Calculated properties

wurtzite Al0.67Sc0.33N co-doped with 4.17% C and 4.17% O on the anion sublattice, stress-free, one quasi-random Al32Sc16C2N44O2 cell, single domain
functional: r2SCAN+rVV10
remark: this method missed its lab check
piezoelectric coefficient d33: 21.9 pm/V
piezoelectric coefficient d31: -7.7 pm/V
piezoelectric coefficient d15: -2.4 pm/V
effective d33,f of a film clamped by its substrate, along c: 12.36 pm/V

a-Al2O3 with OH coverage of 7.2 nm⁻², surface Al atom (bonded to 5 O, and to N of the adsorbate; 1.8 Å below the adsorbate-free surface's top heavy atom) beside intact adsorbed Mo(NMe2)4, coverage 0.90 per nm²
functional: r2SCAN+rVV10
remark: one small patch, and a learned potential made the glass; the surface is metastable, as it has a lower form; at best metastable, as a reacted form is lower
shortest Al-O bond distance: 1.83 angstrom
longest Al–O bond length: 2.25 angstrom
aluminum–nitrogen bond distance to the adsorbate: 1.99 angstrom

freestanding HfO2 membrane with (100) faces and 10 cation layers, derived from the tetragonal P42/nmc polymorph, indexed on a 3.6 × 3.6 × 5.2 Å cell, bare
functional: one-shot HSE06 on r2SCAN+rVV10 orbitals and geometries
remark: not checked against measurements; it may have no barrier to the lower form; only metastable; the k-mesh can miss a band edge
mean ionization potential (IP) of the top and bottom surfaces: 6.96 eV
E_ea averaged over the two sides: 1.85 eV
calculated E_gap (counting any surface states): 5.11 eV

gaseous Al(nBu)Cl2
functional: PBE0-D3(BJ)
dipole moment: 3.03 D
HOMO eigenvalue: -8.09 eV
calculated HOMO-LUMO energy gap: 7.57 eV
zero-point correction: 329.0 kJ/mol
standard molar entropy at 298 K: 413 J/(mol K)
harmonic frequency of the strongest IR band: 570 1/cm